Computed values

| Compound | Functional | Remark | Result |
|---|---|---|---|
| Fm-3m BaO (100) covered by Fm-3m ScAs (100), coincidence cell 2 | r²SCAN+rVV10 | this method failed a lab check: work of separation | ideal work of separation 0.706 J m-2 |
| R-3m NaErS2 (10-14) covered by P63/mmc Mg (0001) | r²SCAN+rVV10 | this method failed a lab check: work of separation | ideal work of separation 0.459 J m-2 |
| P-3m1 PtS2 (0001) covered by Pm-3m NdCd (111) | r²SCAN+rVV10 | this method failed a lab check: work of separation | ideal work of separation 1.69 J m-2 |
| Pmc21 AlInN2 (010) [wurtzite (10-10)] covered by P63/mmc WS2 (0001) | r²SCAN+rVV10 | - | ideal work of separation 0.649 J m-2; minimum atom–atom distance between film and substrate 2.83 Å; dipole potential step across the interface -0.321 eV |
| Ta(110) on Ta-ended Ta2N(0001) (ε-Fe2N structure) | r²SCAN+rVV10 | - | ideal work of separation 5.89 J m-2; adhesion work (no more than twice the surface energy of the metal) 5.72 J m-2; θ_c 0 °; separation between the metal and substrate slabs 2.35 Å |
| P21/m TaS3 (10-1) covered by P63/mcm Sc5Si3 (10-11) | r²SCAN+rVV10 | - | ideal work of separation 2.21 J m-2; minimum atom–atom distance between film and substrate 2.13 Å; contact potential across the interface -1.59 eV |
| I4/mcm Mo2B (001) covered by Im-3m Fe (100) | r²SCAN+rVV10 | - | ideal work of separation 5.22 J m-2; minimum atom–atom distance between film and substrate 2.42 Å; contact potential across the interface -1.02 eV |
| Cmcm Sr2Ta2O7 (010) covered by F-43m CdS (110) | r²SCAN+rVV10 | - | ideal work of separation 0.829 J m-2; minimum atom–atom distance between film and substrate 2.34 Å; dipole potential step across the interface 1.17 eV |
| P63/mmc Dy(0001) on Pnnm RuAs2(001) | r²SCAN+rVV10 | this method failed a lab check: work of separation | ideal work of separation 3.76 J m-2 |
| Immm Ti3B4(001) on F-43m AlP(110) | r²SCAN+rVV10 | this method failed a lab check: work of separation | ideal work of separation 2.22 J m-2 |
| P63mc CdSe (10-10) covered by P6/mmm NdGa2 (0001) | r²SCAN+rVV10 | this method failed a lab check: work of separation | ideal work of separation 1.93 J m-2 |
| R3m Sb2TeSe2 (0001) covered by P-6m2 LiPd (0001) | r²SCAN+rVV10 | this method failed a lab check: work of separation | ideal work of separation 1.07 J m-2 |
| P-3m1 CaMg2N2 (10-11) covered by Cmcm ScGe2 (010), coincidence cell 3 | r²SCAN+rVV10 | this method failed a lab check: work of separation | ideal work of separation 1.22 J m-2 |
| Pna21 BeSiN2(010) on P-3m1 CaMg2N2(10-11) | r²SCAN+rVV10 | - | ideal work of separation 1.74 J m-2; minimum atom–atom distance between film and substrate 1.77 Å; dipole potential step across the interface 2.60 eV |
| P63mc ZnO (11-20) covered by Pnnm RuP2 (010) | r²SCAN+rVV10 | - | ideal work of separation 1.70 J m-2; minimum atom–atom distance between film and substrate 1.60 Å; dipole potential step across the interface 0.577 eV |
| R-3 MgTiO3 (01-12) covered by Fd-3m ZrMo2 (110) | r²SCAN+rVV10 | this method failed a lab check: work of separation | ideal work of separation 2.27 J m-2 |